First-principles data

Compound  Case  Functional  Remark  Result
Al substituting for Cu at the coincidence interface of Al-terminated θ-CuAl2(001) with O-terminated α-quartz SiO2(0001)  most stable site, antisite density one per 1.08 nm², cells matched 3:5 at the surfaces, in-plane twist 15°, SiO2 strains 3.5% and -0.4%  DFT-r2SCAN  an idealized interface, with no sites tried inside the SiO2; the partner has distorted  shortest Al-Cu bond length at the antisite atom 2.52 Å; nearest-neighbor Al-Al separation around the Al antisite 2.62 Å; shortest Al-O bond length at the antisite atom 3.28 Å; volume of the Voronoi polyhedron around the Al antisite atom 17.8 Å³
aluminum substituting for copper at the metastable Σ5 (310)[001] symmetric tilt GB in θ-CuAl2  lowest-energy site, one antisite per 0.91 nm²  DFT-r2SCAN  -  shortest Al-Cu bond length at the antisite atom 2.34 Å; nearest-neighbor Al-Al separation around the Al antisite 2.56 Å; volume of the Voronoi polyhedron around the Al antisite atom 15.3 Å³